Calculated properties

formula & case & theory & remark & initial-state Zn 1s core-level binding energy shift relative to the Zn average in the defect-free film [eV] & initial-state Zn 1s core-level shift (CLS) from the same atom's binding energy in the pristine structure [eV] \\
\hline
a-InGaZnO4 (low density, 5.24 g/cc) & Zn atom (bonded to 4 O; 2.98 Å from the defect) at an O vacancy holding one H (charge +1; as H on metal; the missing O was bonded to 1 In, 1 Ga and 1 Zn; nearest metals Zn at 1.8 Å, In at 2.0 Å, Ga at 2.8 Å, Zn at 3.0 Å and Zn at 3.3 Å) & r2SCAN & not checked against measurements; a learned potential made the glass; the structure isn't a minimum in HSE06; without the cell's charged background, about 0.2 eV higher per unit of positive charge; with the core hole its sign may differ & 0.25 & -0.01 \\